Formula & Case & Theory & Remark & Result \\
\hline
hydroxylated (0001) surface of α-Al$_{2}$O$_{3}$ with a bridging OH density of 15.3 nm⁻² & C atom (bonded to 3 H and C) of intact adsorbed AlH3(NEtMe2), coverage 0.73 per nm² & r2SCAN ΔSCF on r2SCAN+rVV10 geometries & not checked against measurements & core-level C 1s binding-energy shift (relative to C bonded to 3 H and C in gaseous AlH3(NEtMe2)) -1.04 eV; initial-state part of the C 1s shift (relative to C bonded to 3 H and C in gaseous AlH3(NEtMe2)) -0.33 eV; final-state (screening) part of the C 1s shift (relative to C bonded to 3 H and C in gaseous AlH3(NEtMe2)) -0.71 eV \\
thermal ALD of Mo on Mo(111) using Mo(N(CH$_{3}$)$_{2}$)4 and H$_{2}$O & doses: 10 Pa for 2 s then 100 Pa for 10 s, with 5 s purges & a mean-field microkinetic model on rev-vdW-DF2 (worse than guessing on published processes) & this model missed its lab check; the model has no sink for the precursor's carbon, so any that stays limits growth; saturation is unsure, as dense layers rebuild the surface; self-limited growth & net Mo deposition per ALD cycle at 300 °C 1.6 atoms/nm²; net Mo deposition per ALD cycle at 400 °C 2.2 atoms/nm² \\